Computed values

ZrCoSi (Pnma) / PET-OMat-S (machine-learned potential) / formation enthalpy -0.87 eV atom⁻¹
Sn$_{2}$AuPd$_{3}$Sb$_{6}$ (R$\bar{3}$) / r²SCAN+SOC (remark: doubtful: it includes the strain energy of another functional's geometry) / formation enthalpy -0.24 eV atom⁻¹
Mn$_{2}$V$_{6}$Zr (C2/m) / SevenNet-l3i5 (machine-learned potential) / formation enthalpy -0.06 eV atom⁻¹
SnPbO$_{3}$ (R$\bar{3}$) / DFT-PBEsol / formation enthalpy -1.49 eV atom⁻¹
Ni$_{3}$PtSi$_{4}$ (P2$_{1}$/m) / DFT-PBEsol / formation enthalpy -0.62 eV atom⁻¹
Sn$_{2}$In (I4/mmm) / DFT-r2SCAN / formation enthalpy 0.16 eV atom⁻¹
Ni$_{2}$SrBaO$_{6}$ (P$\bar{6}$m2) / RPA@r²SCAN / formation enthalpy -1.85 eV atom⁻¹
SnPdSe$_{4}$ (P2/m), freestanding sheet, 1 layer / rVV10 / formation enthalpy -0.15 eV atom⁻¹
BiAu$_{4}$Ca$_{2}$Ba$_{2}$Sb$_{3}$ (Cm) / DFT-r2SCAN / formation enthalpy -0.97 eV atom⁻¹
Ni$_{3}$PtCo$_{2}$ (Amm2) / DFT-PBEsol / formation enthalpy 0.00 eV atom⁻¹
WPdAu3 (Cm) / DFT-r2SCAN / formation enthalpy 0.26 eV atom⁻¹
InCuPt$_{2}$ (I4/mmm) / DFT-HSE06 (remark: doubtful: it includes the strain energy of another functional's geometry) / formation enthalpy -0.54 eV atom⁻¹
InCu$_{2}$Pt$_{3}$ (Cmmm) / rev-vdW-DF2 (remark: doubtful: it includes the strain energy of another functional's geometry) / formation enthalpy -0.25 eV atom⁻¹
InLaOSe$_{2}$ (P4/nmm) / DFT-r2SCAN / formation enthalpy -2.07 eV atom⁻¹
InAl$_{5}$Rh$_{2}$Y$_{6}$Ge$_{4}$ (Amm2) / DFT-PBEsol / formation enthalpy -0.90 eV atom⁻¹
SnNi$_{3}$ (P6$_{3}$/mmc) / r²SCAN+rVV10 (remark: doubtful: it includes the strain energy of another functional's geometry) / formation enthalpy -0.15 eV atom⁻¹ [lab value: formation enthalpy = -24.6 kcal/mol (MgCd3 type, 298 K)]